First-principles data

amorphous SiO2 with 4.1 OH per nm², reaction C4H11O2Si* + H2 → C4H12O2Si + H* at a full inhibitor layer of butyltrihydroxysilane (bound by Si(nBu)(OH)3 + H* → SiC4H11O2* + H2O; 2.8 per nm²), 1.45 nm² cell
functional: r2SCAN+rVV10
remark: this method missed its lab check on layers' densities and losses; one patch of a glass that a learned potential made; the slab has a lower form
E$_{TS}$ − E$_{IS}$, with the adsorbed state as initial state (IS): 2.62 eV
transition-state energy relative to the separated reactants: 2.55 eV
reaction energy to the adsorbed products, relative to the separated reactants: 0.89 eV
reaction energy between isolated reactants and isolated products: 2.25 eV
E$_{des}$ of the gaseous product: 1.36 eV

pristine TiN(100), reaction [C6H6N]* + GaMe3 → Me* + [C6H6N]GaMe2 (GaMe3 = trimethylgallium) at a full inhibitor layer of aniline (bound by aniline → C6H6N* + ½ H2; 4.5 per nm²), 1.78 nm² cell, gas at 10 Pa
functional: transition-state theory on rev-vdW-DF2//r2SCAN+rVV10
remark: not checked against measurements; a higher saddle may lie on the way; from a constrained structure, not a true saddle; with estimated vibrations
log10(r$_{net}$ / s⁻¹) per site at 150 °C, competing reactions neglected: -28.1
log10(r$_{net}$ / s⁻¹) per site at 250 °C, competing reactions neglected: -23.1
log10(r$_{net}$ / s⁻¹) per site at 350 °C, competing reactions neglected: -19.7

amorphous HfO$_{2}$ with 6.7 OH/nm², reaction O-H* + MoO2Cl2 → O-MoO2Cl* + HCl at a full inhibitor layer of bis(dimethylamino)dimethylsilane (bound by SiMe2(NMe2)2 + H* → SiC4H12N* + C2H7N; 1.7 per nm²), 1.19 nm² cell, gas at 10 Pa
functional: transition-state theory on HSE06-D3(BJ)//r2SCAN+rVV10
remark: not checked against measurements; a structure isn't fully relaxed; from a constrained structure, not a true saddle; one patch of a glass that a learned potential made; with estimated vibrations
log10(r$_{net}$ / s⁻¹) per site at 250 °C, competing reactions neglected: 4.2
log10(r$_{net}$ / s⁻¹) per site at 400 °C, competing reactions neglected: 4.2
log10(r$_{net}$ / s⁻¹) per site at 550 °C, competing reactions neglected: 4.1

clean Cu(111) surface, reaction [C5H4N]* + Ru(chd)(CO)3 → [C5H4N]Ru(chd)(CO)2* + CO (Ru(chd)(CO)3 = tricarbonyl(1,3-cyclohexadiene)ruthenium) at a full inhibitor layer of pyridine (bound by pyridine → C5H4N* + ½ H2; 4.7 per nm²), less one molecule per cell,, 1.48 nm² cell, gas at 10 Pa
functional: transition-state theory on optB88-vdW//r2SCAN+rVV10
remark: not checked against measurements; from a constrained structure, not a true saddle; the final products' energy is unknown; with estimated vibrations
log10(r$_{net}$ / s⁻¹) per site at 150 °C, competing reactions neglected: -29.3
log10(r$_{net}$ / s⁻¹) per site at 250 °C, competing reactions neglected: -23.7
log10(r$_{net}$ / s⁻¹) per site at 350 °C, competing reactions neglected: -19.9